| Crystal | System | Method | Remark | net Ru growth per cycle at 100 °C [atoms/nm²] | net Ru growth per cycle at 200 °C [atoms/nm²] |
|---|---|---|---|---|---|
| thermal ALD of Ru on Ru(0001) from Ru(dmpd)2, then O2, then NH3 | doses: 10 Pa for 2 s then 100 Pa for 10 s then 100 Pa for 10 s, with 5 s purges, dmpd: 2,4-dimethylpentadienyl | a mean-field microkinetic model on optB88-vdW//rev-vdW-DF2 (worse than guessing on published processes) | this model missed its lab check; the model has no sink for the precursor's carbon, so any that stays limits growth; no growth of Ru, with solid RuO2 favoured; that may be false, as this functional puts deposition too far uphill | 0.00 | 0.039 |